Formula	System	Functional	Remark	Result
SiCH3 adsorbed on Si-terminated C49-TiSi2(021) (axes a < c < b)	-	RPBE//rev-vdW-DF2	the same calculation in rev-vdW-DF2 missed its lab check	formation energy (against CH4(g), SiH4(g) and H2(g)) -0.03 eV
oxygen vacancy near the interface of nitridation-treated SiO2 on the polar surfaces of 4H-SiC	3.4 Å into the amorphous SiO2 from interface 2, the C face, (000-1), of 4H-SiC against nitrided SiO2, at a site bonded to 2 Si, Fermi level at the VBM of 4H-SiC, against O2 molecules	HISS	one site in one model; not checked against measurements	formation energy (charge 0) 5.24 eV
adsorbed IrH(PF3)3 on Al/Ir-terminated IrAl(110)	-	rev-vdW-DF2	this method missed its lab check	formation energy (against Ir(s), HF(g), PH3(g) and H2(g)) -8.06 eV
AlCp adsorbed on Al-terminated Al3Ta(110)	-	RPBE//rev-vdW-DF2	the same calculation in rev-vdW-DF2 missed its lab check	formation energy (against AlCp(g)) -0.60 eV; formation energy (against Al(s), CH4(g) and H2(g)) 6.62 eV